Computed values

r2SCAN with HSE06 band edges predicts that F on O's site in La4Zr3O12 (space group P1) (site 1a at 0.66 0.49 0.18) has a no-phonon line energy for hole trapping by the defect in charge state 0 of 4.53 eV, a relaxation energy for hole capture in charge state 0 of 0.97 eV, a mean energy of the phonons coupled to hole capture by a centre of charge 0 of 46 meV, a lower bound on the Huang–Rhys factor S for hole capture in charge state 0 of 21.0, a classical hole capture barrier (q = 0) of 3.28 eV and an Eem (radiative h⁺ capture, initial charge 0) of 3.56 eV. r2SCAN+rVV10 predicts that the (010) facet of La₆Sb₅Te (space group C2/m, monoclinic) (La₂Sb₂ termination above La₂Sb₂) has a WF of 3.45 eV.